DFT results

[HSE06] ScAl4InN6 [C2/m] (remark: doubtful: it includes the strain energy of another functional's geometry): ΔE_mix vs. C2/m Sc5InN6 and C2/m Al5InN6 = 34.99 meV/atom
[PBEsol] (001)-oriented Al4SiO8 surface [C2/m], 22.1 Å film: E_surf = 1.89 J/m^2
[r2SCAN] Sc4Ir7Si6 [Im-3m], Hf_Sc center, 1 in 8: density of states within about 0.4 eV of the Fermi energy = 0.392 states/eV per atom
[HSEsol] (001)-oriented clinoenstatite-type MgGeO3 surface, 5.1 Å film (remark: doubtful: the cells may differ in a second way, such as a distortion that only some of them made, so their differences needn't come from the stated change): ionization energy = 7.66 eV
[PBE] Ba2ScTaO6 [Amm2], Cl substituting for O (next to 2 Ta), 1 in 18 (remark: doubtful): total spin magnetic moment of the cell = 0.112 μ_B, largest atomic spin magnetic moment = 0.028 μ_B
[r2SCAN+D3(BJ)-ATM] MoWN2 [P3m1], S substituting for N (site 2 of 4), 1 in 16: substitutional energy = 2.12 eV
[vdW-DF-cx] ScInGa2O6 [R3] (remark: doubtful): harmonic average of the effective mass of holes over crystal directions = 2.041 m_0
[PBEsol] Hf3ZrC2N2 [I4/mmm], S_N center, 1 in 8: density of states within about 0.4 eV of the Fermi energy = 0.224 states/eV per atom
[PBEsol] KHg2, (110) slab, about 11 Å thick, with Cd for the outermost Hg: work function Φ = 2.91 eV
[PBEsol] CoAl [P-3m1], Sn_Al center (next to 9 Al and 3 Co), 16.7% Sn: unit-cell parameter a = 2.742 Å, c-axis lattice parameter = 12.63 Å, average bond length at the dopant site (12 nearest neighbors) = 2.894 Å, relative variation of the volume per atom = 7.674 %
[r2SCAN] ordered Hf0.5Zr0.5Cl4 [P2] (remark: doubtful: it includes the strain energy of another functional's geometry): ΔE_mix vs. P2/c HfCl4 and P2/c ZrCl4 = -0.053 meV/atom
[r2SCAN] W4Mo3N7 [P-6m2]: unit-cell parameter a = 2.862 Å, c-axis lattice parameter = 20.17 Å
[PBEsol] KLiBi2O6 [R3], neutral Li interstitial, 30-atom cell, from the pure elements: formation energy = -3.21 eV
[PBE] (110)-oriented B2 HfCo surface, 4.5 Å film: work function Φ = 3.78 eV
[PET-OMat-S (machine-learned potential)] rock-salt TiC [Fm-3m], Mo substituting for Ti, 1 in 16: substitutional energy = 1.02 eV
[PBEsol+D3] (11-20)-oriented ordered CdS0.5Se0.5 surface [P3m1], 8.4 Å film: electron affinity (EA) = 4.14 eV
[PBEsol] ordered In0.25Ga0.75N [P3m1]: unit-cell parameter a = 3.264 Å, c-axis lattice parameter = 10.71 Å
[PBEsol] Sn2Si3C4Ge [Cm]: unit-cell parameter a = 5.886 Å, b = 3.398 Å, c-axis lattice parameter = 14.49 Å
[PBEsol] ordered Ge0.1Si0.9 [R3m], Ga_Si center (site 5 of 9), 1 in 36: unit-cell parameter a = 3.857 Å, c-axis lattice parameter = 47.41 Å, average bond length at the dopant site (4 nearest neighbors) = 2.407 Å, relative variation of the volume per atom = 0.302 %
[LDA] (100)-oriented Si2CGe surface [Pmn21], 6.9 Å film (remark: doubtful: it includes the strain energy of another functional's geometry): E_surf = 1.35 J/m^2
[PBE] Mg4Zn3O7 [C2/m], Cl_O center (site 4 of 4), 1 in 21: substitutional energy = 4.64 eV
[PBE] CuAl2-type AgIn2 (remark: doubtful): density of states within about 0.4 eV of the Fermi energy = 0.418 states/eV per atom
[PBEsol+D3] (11-20)-oriented Al2NP surface [P3m1], 3.5 Å film (remark: doubtful: it includes the strain energy of another functional's geometry): E_surf = 0.74 J/m^2
[PBEsol] (11-20)-oriented ordered Si0.5Ge0.25Sn0.25 surface [R3m], 6.1 Å film, hydrogen-capped: centre-to-centre vertical distance between the film's highest and lowest atoms other than hydrogen = 4.209 Å, d_min (non-H atoms only) = 2.343 Å